Task: estimate the r2SCAN+rVV10 result for PbTiOF4 (space group Pbcm).
Answer: average Bader volume of Pb 20.4 Å3, average Bader volume of Ti 6.6 Å3, average Bader volume of O 13.3 Å3 and average Bader volume of F 12.8 Å3

Q: What does HSE give for SO2 (space group Aea2, No. 41)?
A: The computed band gap is 4.09 eV.